1. water impurity in amorphous In2O3 (one extra H2O, in molecular form or as two OH groups), at a site beside a void where it rests at charge 0 as two hydroxyls, with O bonded to In at 2.14 Å, In at 2.20 Å, and O bonded to In at 2.15 Å, In at 2.22 Å, In at 2.23 Å: HSE06 (relaxed in HSE06) (remark: a learned potential made the glass; not checked against measurements, and a related check on crystals missed; one site in one model) energy of two hydroxyls relative to the intact molecule -0.72 eV
2. partially F-substituted Si(100)-(2×1) with one OH and one H per dimer and all OH on the same side of the row, 2.5 OH nm⁻² exchanged for F, in-plane supercell area: 1.18 nm2: HSE06//r2SCAN+rVV10 (remark: r2SCAN+rVV10 missed its lab check on level shifts) vacuum level shift relative to the unmodified surface, referenced to the electrostatic potential deep in the slab 0.76 eV
3. the gas-phase dissociative ionization e⁻ + CoS → Co⁺ + S + 2 e⁻: ωB97M-V//ωB97X-D3(BJ) (remark: not checked against measurements) thermochemical reaction threshold ΔE(0 K) 10.89 eV
4. BH(ads) → B(ads) + H(ads) on Mo(110) with 23.2 B atoms per nm² preadsorbed, periodic surface cell of 1.12 square nanometres: harmonic transition-state theory on optB88-vdW//rev-vdW-DF2 (remark: the same calculation in rev-vdW-DF2 missed its lab check on clean surfaces' barriers) log10(k_1/s⁻¹), forward step, T = 200 °C 12.2, log10(k_1/s⁻¹), forward step, T = 300 °C 12.3, log10(k_1/s⁻¹), forward step, T = 400 °C 12.4, log10(k_rev/s⁻¹) at 300 °C, per site at unit coverages 8.9